Simulation summary

RPBE ΔSCF on r²SCAN+rVV10 geometries run on clean RuAl(110), surface Ru atom (bonded to 6 Al and 4 Ru, and to C and Mg of the adsorbate; 0.2 Å above the adsorbate-free surface's top heavy atom; one of 2 alike) beside intact adsorbed MgCp2, coverage = 1.00/nm2 (remark: its lab check passed, but had no case like this; partly dissociated, with a bond stretched by over 18%; its calibration, in a metal, may not carry over; at best metastable, as a reacted form is lower) finished: core-level Ru 3d5/2 binding energy (from the Fermi level, calibrated to one measured line) = 278.84 eV
vdW-DF2 run on Hf(NEtMe)4 adsorbed on bare cubic TaN(100), distorted, coverage 0.65 per nm², intact (remark: the thin slab distorts; the surface is metastable, as it has a lower form) finished: shortest bond from adsorbate Hf to surface N = 2.12 Å
r²SCAN+rVV10 run on amorphous TiO2 with 4.1 OH per nm², reaction C4H12NOSi* + H2 → C4H13NOSi + H* at a full inhibitor layer of bis(dimethylamino)dimethylsilane (bound by SiMe2(NMe2)2 + H* → SiC4H12N* + C2H7N; 2.0 per nm²), 1.46 nm² cell (remark: one patch of a glass that a learned potential made) finished: H-O distance at the transition state (a bond that the reaction forms) = 1.12 Å, H-Ti distance at the transition state (a bond that the reaction forms) = 1.83 Å, H-H distance at the transition state (a bond that the reaction breaks) = 1.09 Å, N-Ti distance at the transition state (a bond that the reaction breaks) = 2.56 Å, O-Ti distance at the transition state (a bond that the reaction breaks) = 2.18 Å, lower bound on the transition state's imaginary frequency = 602 cm-1
B2GP-PLYP-D3(BJ)//ωB97X-D3(BJ) run on gas-phase dissociative attachment (e + FeI2(CO) → CO + FeI2⁻) (remark: not checked against measurements) finished: thermochemical threshold energy at 0 K = -1.90 eV
LAK on r²SCAN geometries run on non-crystalline In–Ga–Zn oxide with [In]:[Ga]:[Zn] = 3:1:2, O atom (bonded to 1 In and 3 Zn; 3.07 Å from the defect) at interstitial H (charge -1; as H on metal; nearest metals Zn at 1.6 Å, Zn at 1.7 Å, Ga at 3.1 Å, In at 3.3 Å and In at 3.3 Å) (remark: such values missed their lab check; a learned potential made the glass; usually not the lowest form at this charge) finished: quadrupole coupling C_Q of ¹⁷O = -2.07 MHz
PW6B95-D3(BJ)//ωB97X-D3(BJ) run on intermediate of the gas-phase oxidative addition CoCp(CO) + Si2H6 → Co(SiH3)2Cp(CO), multiplicity = 3, bonds present: both old and new (remark: not checked against measurements) finished: enthalpy at 298 K relative to the separated reactants = -37.6 kJ/mol
BEEF-vdW on rescaled rev-vdW-DF2 geometries run on substitutional C atom in the top layer of Ru(10-11), C moves off-site on relaxation (remark: the same calculation in rev-vdW-DF2 missed its lab check on pure metals) finished: substitution energy (C taken from gaseous CH4 minus 2 H2, Ru returned to solid Ru) = 2.01 eV, segregation energy (from the like site 4.4 Å deep, negative if this site is favored) = -2.51 eV
PBEsol run on beta-gallium(III) oxide, Ge_Ga center, Ga tetrahedral site, q = +1 finished: on-site force constant of Ge (softest direction) = 28.6 eV/Å², on-site force constant of Ge (intermediate direction) = 35.7 eV/Å², on-site force constant of Ge (stiffest direction) = 37.1 eV/Å²